First-principles data

formula  symmetry  case  functional  frequency below which heat is carried in 100 nm grains (50%) [cm-1]  frequency below which heat is carried in 100 nm grains (90%) [cm-1]
Au2 O4 Pd1  P4/ncc, no. 130  300 K  r2SCAN meta-GGA  83  171
Ca1 Ga2 S4  Cccm, no. 66  600 K  r2SCAN meta-GGA  68  178
Co1 Ge1 Te3  R3̄, no. 148  300 K  r2SCAN+rVV10  53  83
MgAl2Se4  I-42m  at 600 K  r2SCAN+rVV10  64  118
Cd2P3Cl  C2/c  at 600 K  r2SCAN meta-GGA  41  231
F6 Sr1 V1 Zn1  P312, no. 149  300 K  r2SCAN+U  59  142
Cd1 Cu2 O4  I4₁/a, no. 88  300 K  r2SCAN meta-GGA  77  224
Ag1 O3 Sb1  C2/m, no. 12  300 K  r2SCAN meta-GGA  80  340